DFT results

CaCo2BP [I4mm] by DFT-HSE06 (remark: without LO-TO splitting) -> highest optical phonon frequency at Γ 522 cm⁻¹
KLiCdTe2 [P3m1] by DFT-PBEsol -> electron band mass 0.13 m₀
Cs2OsO2Br4 [C2/m] by r2SCAN+D3(BJ)-ATM -> mh* (harmonic average over directions) 2.676 m₀
ScGaAlN3 [Imm2] by SCAN+rVV10 -> computed min. direct gap 2.503 eV
Au3BiSe4 [C2/m] by DFT-r2SCAN -> average volume per atom 23.7 A^3/atom
BeCuF4 [P2_1/c] by WC (remark: doubtful: it includes the strain energy of another functional's geometry) -> enthalpy of formation -2.16 eV atom⁻¹
ordered Hg0.8Zn0.2S [I-4m2], uniaxial [100] strain of +0.5% by DFT-r2SCAN (remark: without LO-TO splitting) -> highest optical phonon frequency at Γ 281 cm⁻¹
Mo2Ge [I4/mcm] by DFT-PBEsol -> electronic DOS in a window of about ±0.4 eV centered on the Fermi energy 0.822 states/eV per atom, frequency of the highest optical mode at Γ in the computed cell 343.8 cm⁻¹